Formula & System & Method & Remark & Result \\
\hline
CH₃OH* → CH₃* + OH* step on acac-precovered Rh(111) (1.3 acac nm⁻²) & 1.57 nm² cell, acac: acetylacetonate & optB88-vdW//rev-vdW-DF2 & the same calculation in rev-vdW-DF2 missed its lab check on clean surfaces' barriers & activation energy from the adsorbed reactant 1.94 eV; activation energy of the reverse reaction from the separately adsorbed products 1.92 eV; transition-state energy relative to the gas-phase reactant 1.04 eV \\
reaction IrCp(CO)2* → Ir(CO)2* + (Cp)* on Ir(211) precovered with 7.7 CO per nm² & surface cell area 1.82 nm² & r²SCAN+rVV10//rev-vdW-DF2 & the same calculation in rev-vdW-DF2 missed its lab check on clean surfaces' barriers; an adsorbate's ring lies on the surface, and has nearly left its metal; an adsorbed state may be short-lived; the saddle has no imaginary mode on a rigid slab & activation energy from the adsorbed reactant 0.04 eV \\
SiH(CH₃)₃* → Si(CH₃)₃* + H* on Ru(0001) precovered with 9.8 O/nm² & surface cell area 1.02 nm² & r²SCAN+rVV10//rev-vdW-DF2 & the same calculation in rev-vdW-DF2 missed its lab check on clean surfaces' barriers & activation energy from the adsorbed reactant 0.22 eV \\
the reaction SiClN(CH3)2* → N(CH3)2* + SiCl* on Ni/Si-terminated NiSi(010) (axes b < a < c) & - & optB88-vdW//rev-vdW-DF2 & the same calculation in rev-vdW-DF2 missed its lab check & activation energy from the adsorbed reactant 0.31 eV \\
decomposition of *HCOOH to *HCO and *OH on CH₂CHCH₂-modified Mo(321) (CH₂CHCH₂ coverage 2.7 nm⁻²) & surface cell area 1.11 nm² & r²SCAN+rVV10//rev-vdW-DF2 & the same calculation in rev-vdW-DF2 missed its lab check on clean surfaces' barriers & activation energy from the adsorbed reactant 0.29 eV; activation energy of the reverse reaction from the separately adsorbed products 1.88 eV; ΔETS relative to the clean surface (gas-phase reference for both) 0.21 eV \\
reaction Ni(dmap)2* → Ni(CH3N(CH3)CH2C(CH3)O)(dmap)* + H* on Al/Ni-terminated NiAl(110) precovered with 1.8 CH3CH(CH2)CH3 per nm² & 1.64 nm² cell, dmap: 1-dimethylamino-2-propoxide & r²SCAN+rVV10//rev-vdW-DF2 & the same calculation in rev-vdW-DF2 missed its lab check on clean surfaces' barriers; the barrier may be far too high, as the path may not begin at the reactant's lowest pose & activation energy from the adsorbed reactant 1.46 eV; ΔETS relative to the clean surface (gas-phase reference for both) 0.26 eV \\